tetragonal ZrO2, Pd interstitial defect (Pd_i)
functional: r2SCAN with HSE06 band edges
remark: further charges may be stable
E(+2/+4) - E_VBM: 2.11 eV
E_CBM - E(+2/+4): 3.60 eV
E(+1/+2) - E_VBM: 2.98 eV
E_CBM - E(+1/+2): 2.72 eV
E(0/+1) - E_VBM: 3.22 eV
E_CBM - E(0/+1): 2.48 eV